DFT results

r²SCAN+rVV10 with HSE06 band edges run on Tl2SiS3 (P-1), interstitial H, in the growth that favours it most finished: formation energy at the VBM for charge state +1 = 0.05 eV, formation energy at the VBM for charge state -1 = 2.77 eV